Computed values

Calculations on Ga2STe (P-6m2, no. 187) (P3m1 ordered phase, 0% dissimilar pairs) with r2SCAN meta-GGA (remark: doubtful: it includes the strain energy of another functional's geometry) yield a relative energy taking the P-3m1 atomic ordering with 0% unlike-species pairs as zero of -0.303 meV/atom.